First-principles data

With ωB97M-V//r2SCAN+rVV10, we obtain for CH4 on the wurtzite ZnO(10-10) facet, hydroxylated with 3.0 terminal and 3.0 bridging OH per nm² and carrying 3.0 H2O per nm² (coverage 0.75 per nm², intact) (remark: not checked against measurements) a binding energy to the surface (negative if bound) of -0.21 eV.

With rev-vdW-DF2//r2SCAN+rVV10, we obtain for B2H6 adsorbed on bare Si(100), with buckled dimers (p(2×2)) (coverage 0.85 per nm², intact) (remark: the same calculation in r2SCAN+rVV10 missed its lab check; at best metastable, as a reacted form is lower in r2SCAN+rVV10) a binding energy to the surface (negative if bound) of -0.40 eV.

With r2SCAN+rVV10//rev-vdW-DF2, we obtain for SiCl3F/C49-TiSi2(021) (Si-terminated, a < c < b) (remark: the same calculation in rev-vdW-DF2 missed its lab check) a ΔE_ads (negative for stable adsorption) of -0.35 eV and a formation energy referenced to gas-phase HF, SiH4, HCl and H2 of -4.21 eV.

Calculations on SiCl3F adsorbed on the Si-terminated NiSi2(111) surface with optB88-vdW//rev-vdW-DF2 (remark: the same calculation in rev-vdW-DF2 missed its lab check) yield a ΔE_ads (negative for stable adsorption) of -0.50 eV and a formation energy referenced to gas-phase HF, SiH4, HCl and H2 of -4.26 eV.

Calculations on Si(nPr)Cl3 adsorbed on amorphous Si3N4 with 4.3 NH2 and 4.3 NH per nm² (coverage 0.86 per nm², intact) with RPBE-D3//r2SCAN+rVV10 (remark: not checked against measurements; one small patch, and a learned potential made the glass; the surface is metastable, as it has a lower form) yield a binding energy to the surface (negative if bound) of -0.71 eV.

Calculations on C2H6 on unpassivated, bare Rh(111) (coverage 1.01 per nm², intact) with r2SCAN+rVV10 (remark: this method missed its lab check) yield a binding energy to the surface (negative if bound) of -0.40 eV.

With RPBE//rev-vdW-DF2, we obtain for adsorbed HCHO on Ru(10-11) (remark: the same calculation in rev-vdW-DF2 missed its lab check) a ΔE_ads (negative for stable adsorption) of -1.05 eV and a formation energy referenced to gas-phase CH4, H2O and H2 of 1.32 eV.

With r2SCAN+rVV10, we obtain for a trimethylgallium molecule adsorbed on the bare (111) surface of Cu2O (coverage 0.81 per nm², intact) (remark: not checked against measurements; partly dissociated, with a bond stretched by over 18%; at best metastable, as a reacted form is lower in r2SCAN+rVV10) a binding energy to the surface (negative if bound) of -1.82 eV.

Calculations on NH3 adsorbed on the fluorinated m-HfO2(-111) surface with a surface F density of 18.3 nm⁻² (coverage 0.76 per nm², intact) with r2SCAN+rVV10 (remark: not checked against measurements; the surface is metastable, as it has a lower form; a bond of the surface opens) yield a binding energy to the surface (negative if bound) of -1.42 eV.

With HSE06-D3//r2SCAN+rVV10, we obtain for NH3 on a single free h-BN sheet (coverage 0.74 per nm², intact) (remark: not checked against measurements) a binding energy to the surface (negative if bound) of -0.13 eV.

Calculations on SiH3F adsorbed on Ni-terminated δ-Ni2Si(100) (axes b < a < c) with r2SCAN+rVV10//rev-vdW-DF2 (remark: the same calculation in rev-vdW-DF2 missed its lab check) yield a ΔE_ads (negative for stable adsorption) of -2.13 eV and a formation energy referenced to gas-phase HF, SiH4 and H2 of -3.28 eV.

With RPBE//rev-vdW-DF2, we obtain for H2 adsorbed on the H-precovered (10.3 nm⁻²), Al/Sc-terminated Al3Sc(111) surface (1.16 nm² cell) (remark: the same calculation in rev-vdW-DF2 missed its lab check on clean surfaces) a ΔE_ads (negative for stable adsorption) of 0.07 eV and a weakening of adsorption relative to the clean surface (positive if weaker) of 0.15 eV.

With ωB97M-V//r2SCAN+rVV10, we obtain for (benzene)(1,3-cyclohexadiene)ruthenium adsorbed on α-cristobalite SiO2(101) with 2.4 OSiMe3 and 2.4 OH per nm² (coverage 0.61 per nm², intact) (remark: not checked against measurements; one of several forms of this termination) a binding energy to the surface (negative if bound) of -0.63 eV.

Calculations on adsorbed HCN on Ni(111) with rev-vdW-DF2 (remark: this method missed its lab check) yield a ΔE_ads (negative for stable adsorption) of -1.70 eV and a formation energy referenced to gas-phase CH4, NH3 and H2 of 1.51 eV.

Calculations on atomic H adsorbed on Ge(100)-(2×1), with one OH and one H on each dimer, and every OH on the same side of the row (coverage 0.78 per nm²) with rev-vdW-DF2//r2SCAN+rVV10 (remark: not checked against measurements; at best metastable, as a reacted form is lower in r2SCAN+rVV10; a bond of the surface opens) yield a binding energy to the surface (negative if bound) of -1.61 eV and a ΔE_ads relative to ½ H2(g) of 0.82 eV.

With RPBE//rev-vdW-DF2, we obtain for SiHF3(ads) on IrSi(011) (b < a < c setting) with outermost Si layer (remark: the same calculation in rev-vdW-DF2 missed its lab check) a ΔE_ads (negative for stable adsorption) of 0.11 eV and a formation energy referenced to gas-phase HF, SiH4 and H2 of -3.41 eV.

With optB88-vdW//rev-vdW-DF2, we obtain for TaF4 adsorbed on the Al-terminated Al3Ta(110) surface (remark: the same calculation in rev-vdW-DF2 missed its lab check) a ΔE_ads (negative for stable adsorption) of -3.15 eV and a formation energy referenced to solid Ta and gas-phase HF and H2 of -6.38 eV.

Calculations on adsorbed H2O on bare amorphous Al2O3 (coverage 0.90 per nm², intact) with r2SCAN+rVV10 (remark: not checked against measurements; one small patch, and a learned potential made the glass; at best metastable, as a reacted form is lower in r2SCAN+rVV10) yield a binding energy to the surface (negative if bound) of -1.34 eV.

With vdW-DF2, we obtain for HfF4 on unpassivated, bare Co(0001) (coverage 1.19 per nm², intact) (remark: the same calculation in r2SCAN+rVV10 missed its lab check) a binding energy to the surface (negative if bound) of -0.34 eV.

Calculations on BuOH adsorbed on 4H-SiC(0001), with one OH on each top Si atom (coverage 1.02 per nm², intact) with ωB97M-V//r2SCAN+rVV10 (remark: not checked against measurements; an idealized termination) yield a binding energy to the surface (negative if bound) of -0.66 eV.

With rev-vdW-DF2, we obtain for PH3 adsorbed on bare RuAl(110) (coverage 1.00 per nm², intact) (remark: the same calculation in r2SCAN+rVV10 missed its lab check; at best metastable, as a reacted form is lower in r2SCAN+rVV10) a binding energy to the surface (negative if bound) of -1.73 eV.

With vdW-DF2, we obtain for SiH2 adsorbed on TiN(111) terminated by a NH monolayer that continues the N sublattice (coverage 1.08 per nm², intact) (remark: not checked against measurements; an idealized termination) a binding energy to the surface (negative if bound) of -2.08 eV.

With vdW-DF2, we obtain for CO on unpassivated, bare Mo(110) (coverage 0.89 per nm², intact) (remark: the same calculation in r2SCAN+rVV10 missed its lab check) a binding energy to the surface (negative if bound) of -1.30 eV.

Calculations on atomic Cl adsorbed on bare rutile GeO2(110) (coverage 0.93 per nm²) with RPBE-D3//r2SCAN+rVV10 (remark: not checked against measurements; depends on the slab's thickness) yield a binding energy to the surface (negative if bound) of -1.03 eV and a ΔE_ads relative to ½ Cl2(g) of 0.27 eV.